At the r²SCAN+rVV10 level, the reaction O-H* + Ta(NMe2)5 → O-Ta(NMe2)4* + HNMe2 (first ligand exchange) on α-cristobalite SiO2(101) with single silanols (one OH per surface Si) at 4.9 per nm² (cell cross-section 1.63 nm² parallel to the surface) (remark: not checked against measurements) shows a reactant adsorption energy (negative if bound) of -0.93 eV, a reaction energy ΔE, separated reactants → separated products of -1.19 eV, an energy of the separated products relative to the separated reactants, at the best site found of -1.55 eV, an E_rxn with the gaseous product still adsorbed, relative to the separated reactants of -1.94 eV and a product desorption energy of 0.76 eV.

According to RPBE//r²SCAN+rVV10, the etch step (*Si)GeH2(OH) + HCl(g) → *SiH + GeH2Cl(OH)(g) (HCl breaking the last Ge-Si back bond) on Si(111) surface with each topmost Si atom bonded to one H atom (computational cell spanning 1.15 nm² in the surface plane) (remark: not checked against measurements) has an E_ads of the reactant (negative if bound) of -0.12 eV, an overall reaction energy (isolated reactants to isolated products) of -0.59 eV, an energy of reaction from infinitely separated reactants to surface-bound products prior to desorption of -0.50 eV and a desorption energy of the gas-phase product of -0.09 eV.

According to HSE06-D3(BJ)//r²SCAN+rVV10 with a ωB97M-V cluster correction, the etch step (*GeH)(*Si)2SiF + HF(g) → (*Si)2SiF2 + *GeH2 (HF breaking the Si-Ge dimer bond) on dimerized Si0.5Ge0.5(100)-(2×1) with all dimer atoms singly capped by hydrogen (Si site with initial bond lengths Si–F 1.62 Å, Si–Si 2.35 and 2.36 Å, Si–Ge 2.46 Å, cleavage of the 2.46 Å bond, 1.22 nm² surface cell) (remark: not checked against measurements; one random arrangement of the alloy) has an E_ads of the reactant (negative if bound) of -0.34 eV and an E_rxn (product minus isolated reactants) of -1.52 eV.

According to rev-vdW-DF2//r²SCAN+rVV10, the reaction HfCl4 → HfCl3* + Cl* (dissociative adsorption) on bare InP(110) (1.47 nm² cell) (remark: not checked against measurements) has a reactant adsorption energy (negative if bound) of -1.20 eV and an energy change on going from the separated reactants to the product of -0.82 eV.